Computed values

Formula & Case & Theory & Remark & Result \\
\hline
γ-InSe (R3m) with 6.25 at.% of the Se sublattice occupied by P (1.1×10^21 cm^-3) & layered bulk, q = 0 dopants in a periodic supercell, site adjacent to 3 In on the −z side of its layer, cell fixed at the host r2SCAN+rVV10 lattice, dopant site 3m, spin-orbit coupling not included & HSE06 on r2SCAN+rVV10 geometries & not checked against measurements & calculated band gap of the undoped host 1.119 eV \\
amorphous In-Zn mixed oxide with a molar In-to-Zn ratio of 1:5 & O atom (bonded to 1 In and 3 Zn at 1.90 to 2.08 Å), pristine, quenched model 6 & r²SCAN & such values missed their lab check; a learned potential made the glass & quadrupole coupling C_Q of ¹⁷O -2.64 MHz; field-gradient asymmetry η 0.61 \\
Ti-N scission by OH⁻ at an oxidized Ti nitride surface (aqueous, cluster model TiF$_{3}$-NH$_{2}$) & 3 additional explicit water molecules, 1 M etchant, hydrolysis & DLPNO-CCSD(T)/CBS//B3LYP-D4 plus ωB97M-V/SMD solvation & this method missed its lab check; the metal has fewer neighbors than in many solids, so may react far more easily than its film; the metal may hold too few waters; ωB97M-V's barriers on metals are below measured ones & Gibbs energy barrier at 25 °C (largest rise from the reactants or any minimum reached first) 34.4 kJ/mol; log10 of the Eyring rate per bond in s⁻¹ (25 °C, 1 mol/L of etchant) 6.8 \\
interstitial Cl inside the layer in free-standing monolayer ZrNCl (β) & - & rev-vdW-DF2 & the same atoms are lower as another defect; not checked against measurements & binding energy of the free neutral atom to the sheet (positive if bound) -2.80 eV \\